bare NiAl(110) versus methylated amorphous SiO2 (a model of SiOCH), with 2.8 Si-CH3 and 1.4 OH per nm², initial uptake of tricarbonyl(2,3-dimethylbutadiene)ruthenium with no inhibitor, precursor partial pressure 10 Pa by transition-state theory on optB88-vdW//r²SCAN+rVV10 (no better than guessing on published processes) (remark: r2SCAN+rVV10 missed its lab check on sticking probabilities; first steps on ideal surfaces, not a film's selectivity; one patch of a glass that a learned potential made; the limits are for a further step that takes 1 s or no time; the slab may have a lower form; this approach missed its lab check on selectivity; uptake on NiAl(110) may be too high; uptake on SiOCH may be too low) -> log₁₀ of uptake rate on NiAl(110) over SiOCH (lower limit, 250 °C) 7.6, log₁₀ of uptake rate on NiAl(110) over SiOCH (lower limit, 350 °C) 4.1, upper bound of the log10 uptake-rate ratio of NiAl(110) to SiOCH at 250 °C 11.5, upper bound of the log10 uptake-rate ratio of NiAl(110) to SiOCH at 350 °C 11.7